Formula & Case & Method & Remark & Result \\
\hline
a Si dangling bond (backed by three Si) near the interface of SiO2 on Si(001) & 0.7 Å into the Si from interface 2, total charge 0, reaction: Si-H → bare Si + H in a nearby bond & r2SCAN + harmonic transition-state theory & one path at one site in one model; only H's modes are counted; no tunnelling; the same calculation in HSE06 missed its lab check & kinetic isotope effect on the forward rate, hydrogen over deuterium (at 125 °C) 1.9; kinetic isotope effect on the forward rate, hydrogen over deuterium (at 400 °C) 1.6 \\
a regular Si-O bond near the interface of Si4O5N2 on Si(001) & 1.4 Å into the amorphous Si4O5N2 from interface 1, total charge 0, reaction: among the atoms of Si-O + HF, a step that breaks F-H and forms Si-F and O-H & r2SCAN + harmonic transition-state theory & one path at one site in one model; a more direct path may be much lower; only H's modes are counted; no tunnelling; not checked against measurements & kinetic isotope effect on the forward rate, hydrogen over deuterium (at 125 °C) 3.1; kinetic isotope effect on the forward rate, hydrogen over deuterium (at 400 °C) 2.1; kinetic isotope effect on the reverse rate, hydrogen over deuterium (at 125 °C) 3.3; kinetic isotope effect on the reverse rate, hydrogen over deuterium (at 400 °C) 2.2 \\
Ge dangling bond (back-bonds to two Ge and one Si) near the interface of SiO2 on strain-relaxed Si0.25Ge0.75(001) & 0.5 Å into the Si0.25Ge0.75 from interface 2, total charge 0, reaction: Ge• + HF → Ge-F + H & r2SCAN + harmonic transition-state theory & one path at one site in one model; the released atom ends up bonded, not free; only H's modes are counted, with one too many at the saddle; no tunnelling; not checked against measurements & kinetic isotope effect on the forward rate, hydrogen over deuterium (at 125 °C) 1.7; kinetic isotope effect on the forward rate, hydrogen over deuterium (at 400 °C) 1.3; kinetic isotope effect on the reverse rate, hydrogen over deuterium (at 125 °C) 0.8; kinetic isotope effect on the reverse rate, hydrogen over deuterium (at 400 °C) 0.9 \\
a Ge dangling bond (backed by three Si) near the interface of SiO2 on relaxed Si0.75Ge0.25(001) & 0.5 Å into the Si0.75Ge0.25 from interface 2, total charge 0, reaction: Ge• + HF → Ge-F + H & r2SCAN + harmonic transition-state theory & one path at one site in one model; the released atom ends up bonded, not free; only H's modes are counted, with one too many at the saddle; no tunnelling; not checked against measurements & kinetic isotope effect on the forward rate, hydrogen over deuterium (at 125 °C) 2.8; kinetic isotope effect on the forward rate, hydrogen over deuterium (at 400 °C) 1.7 \\